Computed values

Cl5 K3 V1 (P6₃/mcm); r2SCAN+rVV10; density 2.56 g/cm³; energy above competing phases 54 meV/atom; cohesive energy 3.66 eV/atom
Ge1 Hg1 K2 O4 (I4̄); r2SCANh; volume 16.6 Å³ per atom
Au1 Mn4 Zn1 (P4/mmm); r²SCAN; largest atomic moment 3.94 μB; magnetisation 0.00 T; size of the spin polarisation at Fermi level 0.0 %; lead of parallel spins over the best other order -274.5 meV per magnetic atom
Fe2 Se4 Si1 (I4̄2m); r²SCAN; magnetic moment 0.00 μB per atom
In6 Pd2 Pt1 Rh2 (P4/mmm); GGA-PBE; magnetic moment 0.00 μB per atom
Eu4 Pd1 Pt3 (Pmm2); r²SCAN; formation energy -0.96 eV per atom
NaAgSnSe2 (P21/m); HSEsol; formation energy -0.59 eV per atom
Cl2 Mo1 O2 (Fmm2); r2SCAN+rVV10; bulk modulus 25 GPa
O4 Pb1 Rb4 (P4̄2₁c); GGA-PBE; density 4.64 g/cm³; energy above competing phases 36 meV/atom; cohesive energy 3.23 eV/atom
NaEuPO4 (P1); r²SCAN; formation energy -2.81 eV per atom
Ba2 Cu1 Na1 O4 (I4/mmm); r²SCAN; energy to give off O2 3.53 eV per molecule; mass that the first step gives off as O2 3.8 %
Co1 Fe1 Ni1 O4 (P4₁22); r2SCAN+U; volume 10.2 Å³ per atom